Computed values

Ni₉W₄ (R3̄m), neutral W vacancy (16-fold site), calculated in a cell of 52 atoms
functional: r2SCAN meta-GGA
density of electronic states g(E) within roughly 0.4 eV on either side of the Fermi level: 1.141 states/eV per atom

BaPd3Ga2 (P6/mmm), Cd substituting for Ga, 1 in 12
functional: HSE06 hybrid DFT
density of electronic states g(E) within roughly 0.4 eV on either side of the Fermi level: 0.242 states/eV per atom

AlO₉Sr₃Ti₂ (P3̄m1), Ti-site Nb, 1 out of 6
functional: HSE06 hybrid DFT
density of electronic states g(E) within roughly 0.4 eV on either side of the Fermi level: 0.264 states/eV per atom

Sr2ZrAlO6 (Fm-3m), V substituting for Zr, 1 in 4
functional: r2SCAN meta-GGA
density of electronic states g(E) within roughly 0.4 eV on either side of the Fermi level: 0.398 states/eV per atom

TaNbSi3C5 (P3m1), W substituting for Ta, 1 in 4
functional: OFR2
density of electronic states g(E) within roughly 0.4 eV on either side of the Fermi level: 0.341 states/eV per atom

Mo₆TaW₅ (Immm), neutral W antisite on the Mo site (next to 2 Ta and 6 W), calculated in a cell of 24 atoms
functional: DFT (PBEsol)
density of electronic states g(E) within roughly 0.4 eV on either side of the Fermi level: 0.487 states/eV per atom

Ga₄Zr₅ (P6₃/mcm), Ga-site Ge (8-fold site), 1 out of 16
functional: r2SCAN meta-GGA
density of electronic states g(E) within roughly 0.4 eV on either side of the Fermi level: 0.828 states/eV per atom

AgAuInPd (I4̄m2)
functional: WC
density of electronic states g(E) within roughly 0.4 eV on either side of the Fermi level: 0.350 states/eV per atom

B8 aluminum monophosphide, Al-site Ge, 1 out of 36
functional: r2SCAN meta-GGA
remark: doubtful
density of electronic states g(E) within roughly 0.4 eV on either side of the Fermi level: 0.173 states/eV per atom

AgIn₃ (Pm3̄m), neutral Ag antisite on the In site (8-fold site), calculated in a cell of 24 atoms
functional: DFT-LDA
remark: doubtful
density of electronic states g(E) within roughly 0.4 eV on either side of the Fermi level: 0.399 states/eV per atom

Al₅In₃N₇P (P3m1), neutral Al vacancy (site 5 of 5), calculated in a cell of 48 atoms
functional: r2SCAN meta-GGA
density of electronic states g(E) within roughly 0.4 eV on either side of the Fermi level: 0.082 states/eV per atom

Zr3GaO (Cmcm), neutral Ga-on-Zr antisite (15-fold site), 30-atom cell
functional: DFT (PBEsol)
density of electronic states g(E) within roughly 0.4 eV on either side of the Fermi level: 0.581 states/eV per atom